Simulation summary

crystal	symmetry	method	theoretical minimum direct energy gap [eV]
C18H20CuN6O10	P-1	r2SCAN+rVV10	2.03